* h-BN (P6_3/mmc, hexagonal), Mg dopant on a B site neighboring H at an interstitial site, at the measured lattice, charge -1, spin 1/2, about Cs symmetry, nucleus: B with 3 N at 1.48 to 1.51 Å, with the most spin: DFT-HSE06 (remark: this charge is never the stable one; in a test radical the isotropic part was over 25% off the all-electron value) principal ¹¹B hyperfine value (smallest in size) 51.6 MHz, principal ¹¹B hyperfine value (middle in size) 51.7 MHz, principal ¹¹B hyperfine value (largest in size) 130 MHz, core-polarization part of the isotropic ¹¹B hyperfine coupling -33.4 MHz
* HF2⁻-mediated Si–N bond breaking in the Si(NH2)3-NH2 cluster model of silicon nitride in water, with 4 extra explicit water molecules and 1 M etchant, via an associative route: PBE0-D3(BJ)/SMD//B3LYP-D4 (remark: this method missed its lab check) Gibbs energy of the reactant complex relative to the separated reactants (25 °C) 0.4 kJ/mol, Gibbs energy of the first transition state relative to the separated reactants (Si-F forms, 25 °C) 31.4 kJ/mol, Gibbs energy of the intermediate relative to the separated reactants (adduct, 25 °C) -28.9 kJ/mol, Gibbs energy of the second transition state relative to the separated reactants (Si-N breaks, 25 °C) -1.5 kJ/mol, Gibbs energy of the product complex relative to the separated reactants (25 °C) -72.9 kJ/mol
* OH-terminated bixbyite In2O3(111) with a bridging OH density of 3.4 nm⁻², Zr atom (in C9H17N2Zr; bonded to 2 N and 5 C, and to O of the surface) of the adsorbed product of the step O-H* + ZrCp(NMe2)3 → O-Zr(C5H5)(NMe2)2* + HNMe2, coverage = 0.56/nm2: r2SCAN ΔSCF on r2SCAN+rVV10 geometries (remark: its lab check passed, but had no case like this; its calibration, in a metal, may not carry over; the product may have lower forms; less sure for a transition metal in a compound) core-level Zr 3d5/2 binding energy (from the vacuum level of the adsorbate-free surface, calibrated to one measured line) 185.44 eV
* shorted Hf0.5Zr0.5O2-based FeCAP (Pca21 phase, (001) orientation) with CoSi2(001) electrodes terminated by silicon, 8 cation planes thick, ordered alloy, fluorite-type CoSi2 strained to fit the film, abrupt single-domain model, polarization counted from cubic fluorite, with 1/2 O removed and 1/2 N added for each outermost cation at its top interface: RPBE on r2SCAN+rVV10 geometries (remark: not checked against measurements; the electrode is strained by up to 5.1%) difference between the polarities in the two interfaces' mean electron barrier (polarized up minus down) 0.28 eV, energy difference between the polarities (polarized up minus down) 0.07 J/m²
* SiH2F* scission to SiH2* + F* on Si-terminated ZrSi2 (021) (axis convention c < a < b): r2SCAN+rVV10//rev-vdW-DF2 (remark: not checked against measurements) reaction energy (each species adsorbed separately) -0.25 eV
* amorphous In-Ga-O with In:Ga = 1:5, Ga atom (bonded to 4 O; 3.81 Å from the defect) at interstitial H (charge -1; as a hydroxyl; nearest metals Ga at 2.2 Å, Ga at 2.3 Å, Ga at 2.3 Å, Ga at 2.6 Å and Ga at 2.7 Å): HSE06 on r2SCAN geometries (remark: such values missed their lab check; a learned potential made the glass; metals trap two of the electrons, and in HSE06 such forms are almost never as stable as charge +1; includes a lasting rearrangement of the glass) quadrupole coupling C_Q of ⁷¹Ga 13.8 MHz
* GaAl3P4 (P-43m), Hf on Al's site, an ordered alloy: r2SCAN with HSE06 band edges + a polaron self-interaction correction (remark: such peaks were too low in GaN; this method missed its lab check on levels) emission peak if radiative (hole capture at charge 0) 1.64 eV
* gaseous GaH(NMe2)2, name: bis(dimethylamido)hydridogallium: binary-encounter-Bethe (BEB) theory on G0W0 levels//ωB97X-D3(BJ) (remark: not checked against measurements) total electron-impact ionization cross section at 8 eV 0.00589 Å², total electron-impact ionization cross section at 10 eV 0.561 Å², total electron-impact ionization cross section at 12 eV 1.35 Å², total electron-impact ionization cross section at 15 eV 3.24 Å², total electron-impact ionization cross section at 20 eV 7.76 Å², total electron-impact ionization cross section at 30 eV 14.3 Å²
* HF + Si(OH)(GeH3)3 reaction yielding SiF(GeH3)3 + H2O in water, undissociated solutes at 1 mol L⁻¹ in pure water, no explicit solvent molecules: r2SCAN-D4/SMD//B3LYP-D4 (remark: checked against only a few measurements; the continuum hydrates HF too weakly) Gibbs energy of reaction at 25 °C -32.4 kJ/mol
* gas-phase oxidative-addition pathway from RhCl3 + Cl2 to RhCl5: ωB97X-D3(BJ) (remark: a ground state's spin is unsure) activation entropy at 298 K and 1 bar (from separated reactants, triplet path) -143.4 J/(mol K), zero-point contribution to the activation enthalpy (from separated reactants, triplet path) 1.8 kJ/mol
* heavily germanium-doped InAlP2 (P-4m2) with 12.5% aluminum-site substitution (1.4×10²¹ cm⁻³), ordered-alloy model without spin-orbit coupling, periodic arrangement of neutral dopant atoms, undoped bulk r2SCAN cell dimensions: TASK on r2SCAN geometries (remark: not checked against measurements) theoretical mean energy of the minority-spin Ge s level in the gap (above the valence band edge) 2.32 eV, theoretical bottom of the minority-spin Ge s level in the gap (above the valence band edge) 2.11 eV, theoretical top of the minority-spin Ge s level in the gap (above the valence band edge) 2.43 eV, filling of the minority-spin Ge s level in the gap 1 %, share on Ge of the minority-spin Ge s level in the gap 30 %
* PH(a) → H(a) + P(a) dissociation step on the Rh(100) facet: rev-vdW-DF2 (remark: the saddle is mainly another motion than the bond's breaking) P-H distance in the transition state (breaking bond) 1.50 Å, magnitude of the transition state's imaginary frequency (rigid slab) 744 cm-1, net Bader charge on the adsorbate in the transition state 0.07 e, zero-point correction to the forward barrier -0.06 eV